When Ti5Re4Zn (P4/mmm) is calculated with r2SCAN, the B0 is 199 GPa.
We ran r2SCAN+rVV10 on Sr3(BO3)As (P63/mmc) and found that its B0 is 61 GPa.
When Fe3Co2 (R-3m) is calculated with r2SCAN, the crystallographic density Dx is 8.27 g/cm³, the signed distance to the hull of all other phases (positive above) is 33 meV per atom, the cohesive energy is 4.85 eV/atom and the DOS(EF) is 0.42 per eV per atom.
We ran PBEsol on CrTi2O6 (P-31m) and found that its net spin moment is 0.22 μ_B/atom.
We ran r2SCAN on Sr2CuSn3 (Fmmm) and found that its net spin moment is 0.00 μ_B/atom.
We ran r2SCAN+rVV10 on Er5Au2Bi (I4/mcm) and found that its B0 is 73 GPa.
When the (110) facet of Tb2MgGe2 (P4/mbm) is calculated with PBEsol, the work function φ is 3.39 eV.
When BiSc4Te3 (P-6m2) is calculated with r2SCAN+rVV10, the G is 40 GPa and the Young's modulus is 99 GPa.
We ran LDA on Mo5Cr4 (I4/mmm) and found that its net spin moment is 0.00 μ_B/atom.
We ran r2SCAN+rVV10 on Hg2SeS (P3121) and found that its heat of formation is -0.24 eV/atom.
When the (100) facet of BaSc2Te4 (Pnma) is calculated with r2SCAN+rVV10, the semilocal EA is 3.30 eV and the semilocal ionization energy is 3.96 eV.
We ran the study of doping limits (r2SCAN, against HSE06's band edges) on Mg3BiSb (P3m1) and found that its EC − EF at the n-type doping limit is -0.38 eV.
We ran r2SCAN on Ni3Sb2Te2 (Cm) and found that its heat of formation is -0.21 eV/atom.
When the (11-20) facet of Y3Pd4 (R-3) is calculated with r2SCAN, the work function φ is 3.81 eV.
We ran r2SCAN on IrPSe (P213) and found that its crystallographic density Dx is 10.14 g/cm³, its signed distance to the hull of all other phases (positive above) is 18 meV per atom and its cohesive energy is 5.08 eV/atom. When it is measured, the density is 10.3 g/cm³ (pyrite type, 298 K, ordered, X-ray density).
When layered hexagonal MgMoN2 is calculated with derived from a search for surface states (r2SCAN) (remark: may differ on a face or cut of like energy), the semi-local surface gap normalised to the bulk value, Eg,surf/Eg,bulk is 0.00 %.